With PBEsol+D3, we obtain for orthorhombic BaAu2SnTe4 (space group I222) (remark: doubtful: the gap is so narrow that the bands may be crossed or inverted) a calculated minimum vertical band gap of 0.144 eV.